Computed values

According to r²SCAN, oxygen vacancy (V_O) close to the interface between amorphous Al2O3 and amorphous SiO2 (distance to interface 1 = 2.6 Å, in a-Al2O3, Al coordination number 3) (remark: one site in one model; shallow levels aren't counted; a nearby site is lower; a lower state of another sort isn't counted; a lower structure may be missing) has a stable charge with the Fermi level at the VBM of amorphous Al2O3 of 2 e and a stable charge with the Fermi level at the CBM of amorphous Al2O3 of 0.00 e.